## wurtzite Al0.75Sc0.25N with Y on 16.7% of the cation sites, (0001) film at +2% biaxial strain, one quasi-random Al28Sc12Y8N48 cell
r²SCAN+rVV10 results
average Born effective charge of Al perpendicular to the c axis: 2.66 e
Z*33(Al), mean, with axis 3 along c: 2.78 e
average Born effective charge of Y perpendicular to the c axis: 3.20 e
Z*33(Y), mean, with axis 3 along c: 3.47 e
average Born effective charge of Sc perpendicular to the c axis: 2.99 e
Z*33(Sc), mean, with axis 3 along c: 3.38 e

## charge-compensated Al/Ce co-doped polar orthorhombic Hf0.5Zr0.5O2 (Pca2_1) with Al on 6.25% and Ce on 3.12% of cation sites and vacancies on 1.56% of O sites, fully relaxed Zr15Hf14Al2CeO63 supercell, one special quasi-random structure
r²SCAN+rVV10 results
mean Born effective charge on Al atoms: 3.43 e
mean Born effective charge on Hf atoms: 5.20 e
mean Born effective charge on Zr atoms: 5.31 e
mean Born effective charge on Ce atoms: 5.38 e
mean Born effective charge on O atoms: -2.62 e

## Al-doped tetragonal (P42/nmc) Hf0.5Zr0.5O2 with Al on 6.25% of cation sites and compensating vacancies on 1.56% of O sites, in-plane cell vectors of the polar phase's (111) plane scaled by -1% biaxial strain, own orientation of lowest energy, one special quasi-random Hf15Zr15Al2O63 cell
r²SCAN+rVV10 results
remark: the tetragonal cell is distorted, and is tetragonal only on average
mean Born effective charge on Al atoms: 3.27 e
mean Born effective charge on Hf atoms: 5.19 e
mean Born effective charge on Zr atoms: 5.30 e
mean Born effective charge on O atoms: -2.60 e

## tetragonal (P42/nmc) ZrO2 co-doped with Al on 3.12% and Sc on 3.12% of the cation sites, with compensating vacancies on 1.56% of the O sites, fully relaxed Zr30AlScO63 supercell, one special quasi-random structure
r²SCAN+rVV10 results
mean Born effective charge on Al atoms: 3.21 e
mean Born effective charge on Zr atoms: 5.41 e
mean Born effective charge on Sc atoms: 3.92 e
mean Born effective charge on O atoms: -2.69 e

## Al+Ta co-substituted HfO2 with the tetragonal P42/nmc structure (cation-site fractions: 3.12% Al, 3.12% Ta), fully relaxed Hf30AlTaO64 supercell, one special quasi-random structure
r²SCAN+rVV10 results
remark: the tetragonal cell is distorted, and is tetragonal only on average; the cell is held, and may deform if free
mean Born effective charge on Al atoms: 3.24 e
mean Born effective charge on Hf atoms: 5.22 e
mean Born effective charge on Ta atoms: 6.24 e
mean Born effective charge on O atoms: -2.59 e

## AlN (wurtzite), La content 33.3% of cation sites, (0001) film, biaxial strain ε = +3%, one quasi-random cation arrangement in an Al32La16N48 cell
r²SCAN+rVV10 results
average Born effective charge of Al perpendicular to the c axis: 2.65 e
Z*33(Al), mean, with axis 3 along c: 2.73 e
average Born effective charge of La perpendicular to the c axis: 3.80 e
Z*33(La), mean, with axis 3 along c: 3.97 e
average Born effective charge of N perpendicular to the c axis: -3.03 e
Z*33(N), mean, with axis 3 along c: -3.14 e

## AlN (wurtzite), Gd content 8.33% of cation sites, (0001) film, biaxial strain ε = -3%, one quasi-random cation arrangement in an Al44Gd4N48 cell
r²SCAN+rVV10 results
average Born effective charge of Al perpendicular to the c axis: 2.56 e
Z*33(Al), mean, with axis 3 along c: 2.69 e
average Born effective charge of Gd perpendicular to the c axis: 3.23 e
Z*33(Gd), mean, with axis 3 along c: 3.31 e
average Born effective charge of N perpendicular to the c axis: -2.61 e
Z*33(N), mean, with axis 3 along c: -2.74 e

## AlN (wurtzite), In content 33.3% of cation sites, (0001) film, biaxial strain ε = -2%, one quasi-random cation arrangement in an Al32In16N48 cell
r²SCAN+rVV10 results
average Born effective charge of Al perpendicular to the c axis: 2.57 e
Z*33(Al), mean, with axis 3 along c: 2.70 e
average Born effective charge of In perpendicular to the c axis: 2.69 e
Z*33(In), mean, with axis 3 along c: 2.85 e
average Born effective charge of N perpendicular to the c axis: -2.61 e
Z*33(N), mean, with axis 3 along c: -2.75 e

## wurtzite Al0.83Sc0.17N with Lu on 8.33% of the cation sites, stress-free, one quasi-random Al36Sc8Lu4N48 cell
r²SCAN+rVV10 results
average Born effective charge of Al perpendicular to the c axis: 2.61 e
Z*33(Al), mean, with axis 3 along c: 2.73 e
average Born effective charge of Lu perpendicular to the c axis: 2.74 e
Z*33(Lu), mean, with axis 3 along c: 3.12 e
average Born effective charge of Sc perpendicular to the c axis: 3.02 e
Z*33(Sc), mean, with axis 3 along c: 3.28 e

## wurtzite-type Al0.75Sc0.25N with zinc substituted on 4.17% and silicon on 4.17% of the cation sites, fully relaxed Al32Sc12Si2Zn2N48 supercell, one special quasi-random structure
r²SCAN+rVV10 results
average Born effective charge of Al perpendicular to the c axis: 2.62 e
Z*33(Al), mean, with axis 3 along c: 2.75 e
average Born effective charge of Si perpendicular to the c axis: 3.22 e
Z*33(Si), mean, with axis 3 along c: 3.35 e
average Born effective charge of Sc perpendicular to the c axis: 3.00 e
Z*33(Sc), mean, with axis 3 along c: 3.26 e

## AlN (wurtzite), Lu content 8.33% of cation sites, (0001) film, biaxial strain ε = 0%, one quasi-random cation arrangement in an Al44Lu4N48 cell
r²SCAN+rVV10 results
average Born effective charge of Al perpendicular to the c axis: 2.56 e
Z*33(Al), mean, with axis 3 along c: 2.71 e
average Born effective charge of Lu perpendicular to the c axis: 2.82 e
Z*33(Lu), mean, with axis 3 along c: 3.09 e
average Born effective charge of N perpendicular to the c axis: -2.58 e
Z*33(N), mean, with axis 3 along c: -2.74 e

## wurtzite-type AlN with gallium substituted on 4.17% and lanthanum on 4.17% of the cation sites, fully relaxed Al44Ga2La2N48 supercell, one special quasi-random structure
r²SCAN+rVV10 results
average Born effective charge of Al perpendicular to the c axis: 2.56 e
Z*33(Al), mean, with axis 3 along c: 2.71 e
average Born effective charge of Ga perpendicular to the c axis: 2.59 e
Z*33(Ga), mean, with axis 3 along c: 2.57 e
average Born effective charge of La perpendicular to the c axis: 3.76 e
Z*33(La), mean, with axis 3 along c: 3.85 e

## wurtzite AlN with Sc on 8.33% of the cation sites, (0001) film at 0% biaxial strain, one quasi-random Al44Sc4N48 cell
r²SCAN+rVV10 results
average Born effective charge of Al perpendicular to the c axis: 2.55 e
Z*33(Al), mean, with axis 3 along c: 2.71 e
average Born effective charge of Sc perpendicular to the c axis: 2.94 e
Z*33(Sc), mean, with axis 3 along c: 3.16 e
average Born effective charge of N perpendicular to the c axis: -2.59 e
Z*33(N), mean, with axis 3 along c: -2.74 e

## charge-compensated Al/Sc co-doped polar orthorhombic ZrO2 (Pca2_1) with Al on 6.25% and Sc on 6.25% of cation sites and vacancies on 3.12% of O sites, fully relaxed Zr28Al2Sc2O62 supercell, one special quasi-random structure
r²SCAN+rVV10 results
remark: a more distorted form of the stress-free polar phase is lower
mean Born effective charge on Al atoms: 3.24 e
mean Born effective charge on Zr atoms: 5.29 e
mean Born effective charge on Sc atoms: 4.03 e
mean Born effective charge on O atoms: -2.62 e

## Hf0.5Zr0.5O2 with the monoclinic P21/c structure and dual cation substitution by Al (12.5%) and Nb (12.5%), fully relaxed Hf12Zr12Al4Nb4O64 supercell, one special quasi-random structure
r²SCAN+rVV10 results
mean Born effective charge on Al atoms: 3.44 e
mean Born effective charge on Hf atoms: 5.21 e
mean Born effective charge on Zr atoms: 5.25 e
mean Born effective charge on Nb atoms: 6.11 e
mean Born effective charge on O atoms: -2.56 e

## w-Al0.75Sc0.25N with 8.33% P on the anion sublattice, fully relaxed Al36Sc12P4N44 supercell, one special quasi-random structure
r²SCAN+rVV10 results
average Born effective charge of Al perpendicular to the c axis: 2.65 e
Z*33(Al), mean, with axis 3 along c: 2.70 e
average Born effective charge of Sc perpendicular to the c axis: 3.04 e
Z*33(Sc), mean, with axis 3 along c: 3.61 e
average Born effective charge of N perpendicular to the c axis: -2.80 e
Z*33(N), mean, with axis 3 along c: -2.94 e